1. orthorhombic BaHN in Pnma: vdW-DF-cx ΔH_f -0.89 eV atom⁻¹ [experimental value: BaHN (Fm-3m): formation enthalpy = -53.8 kcal/mol, or -0.778 eV/atom (298 K)]
2. In4Sb3N in P-43m: DFT (r2SCAN) ΔH_f 0.00 eV atom⁻¹